Compound, Symmetry, Case, Functional, Remark, Result
"Ru(0001), with a quarter layer of O in hcp hollows (2×2)", -, "band of the umbrella of CH3 bonded to Pt (the higher in wavenumber of 2 such; one mode per cell) at the reacting site after the step Pt(MeCp)Me3 → C9H15Pt* + H* (Pt(MeCp)Me3 dissociates at a C-H bond of the ring's methyl), 1.0 nm² cell", rev-vdW-DF2, such values missed their lab check in r2SCAN+rVV10; the product may have lower forms, vibrational frequency in the harmonic approximation 1245 cm-1
single W adatom on Cu(100) with Au in a quarter of its top layer, -, -, GGA-PBEsol, "the same calculation in r2SCAN+rVV10 missed its lab check on metal adatoms; the adatom is metastable, as it's lower once it enters or rearranges the surface; the adatom is partly embedded, or the surface buckles under it; functionals disagree on its spin; the added element's arrangement is assumed", "E_ads (vs. isolated atom, negative = bound) -4.051 eV"
Si4O5N2-covered Si(001), -, "N atom (bonded to 3 Si at 1.74 to 1.87 Å; 2.6 Å from the defect's centre; 1.9 Å into the amorphous Si4O5N2 from the interface) at a Si dangling bond (backed by three Si, a centre of the Pb family) with added OH (charge 0; 0.7 Å into the Si from the interface) in a stack", HSE06 ΔSCF, atoms' shifts narrowly missed their lab check; one small model of the interface, E_B − ⟨E_B⟩ for N 1s (average taken inside the amorphous Si4O5N2 without the defect) 0.19 eV
Ga-Zn-O in the amorphous phase (Ga:Zn at. ratio 5:1), -, "Ga atom (bonded to 5 O; 3.52 Å from the defect) at an O vacancy with one H 2.9 Å away (charge -1; as H on metal; the missing O was bonded to 3 Ga; the metals nearest to the vacant site are Ga at 1.6 Å, Ga at 1.6 Å, Ga at 2.1 Å, Ga at 3.4 Å and Ga at 3.4 Å)", HSE06 on r²SCAN geometries, such values missed their lab check; a learned potential made the glass; metals trap two of the electrons, gallium-71 quadrupolar coupling C_Q -8.7 MHz
In vacancy in the interfacial region between Al2O3 and the As-terminated In0.5Ga0.5As(001) substrate, -, "depth 5.4 Å in In0.5Ga0.5As from interface 2, the lower (001) In0.5Ga0.5As face, As-terminated, in contact with Al2O3, bonded to 4 As", HSE, one site in one model; one charge is only metastable; this method missed its lab check; includes rebonding, ΔQ (-1/-3) 16.6 amu^½ Å
CuAu-I ordered In0.5Ga0.5As, P-4m2, "antisite arsenic on the gallium sublattice (AsGa), net magnetization 1 μB (q = +1), 0 μB (q = 0)", HSE06 + one-dimensional multiphonon theory, "other routes probably dominate; such values missed their lab check badly, and real capture can be far faster", "direct non-radiative multiphonon capture cross-section for holes at 300 K, defect initially in charge state 0 9.2e-22 cm²; direct non-radiative multiphonon capture cross-section for holes at 150 K, defect initially in charge state 0 5.5e-24 cm²; direct non-radiative multiphonon capture cross-section for holes at 450 K, defect initially in charge state 0 1.8e-20 cm²; hole trapping coefficient at 300 K via direct multiphonon emission, trap charge state 0 prior to capture 1.6e-14 cm³/s; activation energy of the hole capture cross section near 300 K for charge state 0 0.20 eV"
the reaction MoCp(CO)2(NO)* → Mo(CO)2(NO)* + (Cp)* on Mo(110) precovered with 6.8 O per nm², -, 1.75 nm² cell, harmonic transition-state theory on RPBE//rev-vdW-DF2, "an adsorbed state may be short-lived; DFT didn't follow the whole path; the saddle is mainly another motion than the bond's breaking; may be too fast, as any rise to the separated fragments isn't counted", log₁₀ of the forward rate constant k_f (s⁻¹) at 200 °C -25.3; log₁₀ of the forward rate constant k_f (s⁻¹) at 300 °C -18.5; log₁₀ of the forward rate constant k_f (s⁻¹) at 400 °C -13.7
"surface-mediated loss of the CH3C(CH)C(CH2)CH3 ligand, Ru(CH3C(CH)C(CH2)CH3)* → Ru* + CH3C(CH)C(CH2)CH3*, on Al/Ru-terminated RuAl(110)", -, -, r²SCAN+rVV10//rev-vdW-DF2, the same calculation in rev-vdW-DF2 missed its lab check; the slab's lower magnetic state isn't used, activation energy (E_a) relative to the adsorbed reactant state 0.73 eV
cubic scandia, -, bromine incorporated on the oxygen sublattice (BrO), DD-RSH-CAM, the host's gap may be too wide; this method missed its lab check, trap level E_t − E_v (2+/+) 1.55 eV; trap depth E_c − E_t (2+/+) 5.72 eV; trap level E_t − E_v (+/0) 5.95 eV; trap depth E_c − E_t (+/0) 1.33 eV; trap level E_t − E_v (0/-) 6.30 eV; trap depth E_c − E_t (0/-) 0.98 eV
ZB gallium arsenide, -, "chromium incorporated on the gallium sublattice (CrGa), charge -1, spin 2, about Cs symmetry, nucleus: Ga with 4 As at 2.41 to 2.46 Å, 4.07 Å from the atom with the most spin", HSE, -, net spin within the atom's Voronoi cell 0.017 electrons; s-orbital spin population in the atom's PAW sphere 0.008 electrons; PAW-sphere p spin population of the atom 0.008 electrons; integrated d spin density inside the atomic PAW sphere 0.001 electrons
SiCl4(ads) on Ni(111), -, -, r²SCAN+rVV10//rev-vdW-DF2, the same calculation in rev-vdW-DF2 missed its lab check, "E_ads (negative if bound) -0.57 eV; energy of formation from HCl(g), SiH4(g) and H2(g) -3.89 eV"
amorphous Al2O3 on amorphous InGaZnO4, -, added O atom (bonded to 2 Al at 1.75 to 1.85 Å and 1 In at 2.16 Å; 1.8 Å into the amorphous Al2O3 from the interface) at interstitial O (charge -2; 1.8 Å into the amorphous Al2O3 from the interface) in a stack, HSE06 ΔSCF, atoms' shifts narrowly missed their lab check; one small model of the interface; includes a wider rearrangement of the stack; atoms move off their sites, E_B − ⟨E_B⟩ for O 1s (average taken inside the amorphous Al2O3 without the defect) -1.00 eV
intermediate species in In–N bond rupture through attack of HF2⁻ on InCl2(H2O)-NHIn(OH)2(H2O) (a molecular model of InN) in aqueous medium, -, "3 further explicit waters, etchant at 1 mol/L, a path on which the metal first binds the new group; at this point: with the bond whole and a new group other than water on the metal", B3LYP-D4/C-PCM, -, length of the In–N bond to the leaving group 2.231 Å; new In–F bond length 2.140 Å; bond angle between the newly attached and departing groups 88 °
wurtzite AlN, P63mc, "Li on Al's site next to S on N's site, charge -1", r²SCAN, -, average Bader charge of 2 Al atoms 3.7 Å from the defect center 2.40 e
dimolybdenum carbide, Pbcn, "vacancy-assisted yttrium migration, replacing molybdenum, paired with a molybdenum vacancy, with a < c < b", PBEsol on r²SCAN geometries, the same calculation in r2SCAN missed its lab check, activation energy of diffusion at a fixed vacancy concentration 2.52 eV
NaCl-type GaN with 4.17% Sr and 4.17% Ge substitution on the cation sublattice, -, "fully relaxed, single Ga44Sr2Ge2N48 SQS", r²SCAN+rVV10, -, mean Bader net atomic charge on gallium 1.73 e; mean Bader net atomic charge on germanium 2.09 e; mean Bader net atomic charge on strontium 1.42 e; mean Bader net atomic charge on nitrogen -1.74 e
NaCl-type GaN with 12.5% Ca and 12.5% Sn substitution on the cation sublattice, -, "fully relaxed, single Ga36Ca6Sn6N48 SQS", r²SCAN+rVV10, -, effective CN of Ga 4.5; average length of bonds to Ga 2.042 Å; effective CN of Sn 5.8; average length of bonds to Sn 2.201 Å; effective CN of Ca 5.7; average length of bonds to Ca 2.389 Å
alpha-quartz silica, -, "defect pair of gallium incorporated on the silicon sublattice and a copper interstitial (Ga_Si–Cu_i), charge -1, spin 1/2, about C1 symmetry, nucleus: Si with 4 O at 1.64 to 1.72 Å and 1 Cu at 2.34 Å, 2.34 Å from the atom with the most spin", r²SCAN on HSE06 geometries, this charge is never the stable one; the isotropic part lacks core polarization, ²⁹Si Fermi contact term -264 MHz; ²⁹Si dipolar hyperfine coupling T (A∥ = a_iso + 2T) -19.3 MHz
polar orthorhombic hafnia, Pca21, "defect pair of fluorine incorporated on the oxygen sublattice and strontium incorporated on the hafnium sublattice (FO–SrHf), global-minimum configuration found for each charge state", r²SCAN, not checked against measurements, "minimum principal component of the elastic dipole tensor, charge state -3, Fermi level at the valence band maximum (positive for expansion) 14.7 eV; intermediate principal value of the elastic dipole tensor (positive = expansive) for charge state -3, Fermi level at the VBM 21.2 eV; most positive principal value of the elastic dipole tensor for charge state -3, Fermi level pinned at the VBM (positive for an expansive defect) 32.7 eV"
chlorine-passivated Si(100)-2×1 surface with one chlorine atom on each dimer atom, -, "etch step (*Si)2(*SiCl)SiCl + CF3(g) → (*Si)2SiCl(CF3) + *SiCl• (CF3• breaking the Si-Si dimer bond), supercell cross-section 1.18 nm²", transition-state theory on rev-vdW-DF2//r²SCAN+rVV10, r2SCAN+rVV10 missed its lab check on barriers; a lower path may exist; semilocal DFT tends to lower or remove radicals' barriers, decadic logarithm of the barrier-crossing frequency per vacant site in s⁻¹ from the gas at 1 Torr and 25 °C -7.7; decadic logarithm of the barrier-crossing frequency per vacant site in s⁻¹ from the gas at 1 Torr and 250 °C -3.8; decadic logarithm of the barrier-crossing frequency per vacant site in s⁻¹ from the gas at 1 Torr and 600 °C -1.5; log₁₀[k(25 °C)/s⁻¹] for reaction from the adsorbed complex 0.4; log₁₀[k(250 °C)/s⁻¹] for reaction from the adsorbed complex 4.9
cobalt, P63/mmc, "freestanding (0001) thin film (t = 1.19 nm), 6 layers of atoms, upper face decorated with ordered nitrogen adatoms (9.6 nm⁻²), J ∥ [11-20], T = 300 K", r²SCAN on rescaled PBEsol geometries, not checked against measurements, ballistic conductance per unit width for a Fermi level shift of -0.2 eV 11.9 G₀/nm; ballistic conductance per unit width for a Fermi level shift of -0.1 eV 12.5 G₀/nm; ballistic conductance per unit width for a Fermi level shift of +0.1 eV 12.4 G₀/nm; ballistic conductance per unit width for a Fermi level shift of +0.2 eV 12.8 G₀/nm
CuInP2S6-type monolayer of AgBiP2Se6 in its polar form, -, "polar form with dipole up, applied vertical field D/ε0, positive upward, atoms fixed", LDA, not checked against measurements, "α_⊥/(ε_0A) (electronic polarizability normalized by area A, slope of potential step vs. field) 5.59 Å"
gaseous AsOF3, -, name: trifluorooxoarsenic, binary-encounter-Bethe (BEB) theory on G0W0 levels//ωB97X-D3(BJ), this method missed its lab check, maximum total ionisation cross section by electron impact 7.47 Å²
Al on the Si site at the Si-terminated NiSi2(111)/Si-terminated 3C-SiC(111) coincidence interface, -, "solute replacing Si, d = 2.6 Å from the interface plane, solute density 1/1.13 nm⁻², coincidence cell 9:13, twist 13.9°, ε(SiC) = 2.9%, 2.9%", r²SCAN, "not checked against measurements; an idealized interface, with no sites tried inside the SiC", energy change on moving the solute from a substitutional site in bulk NiSi2 to the segregation site 0.33 eV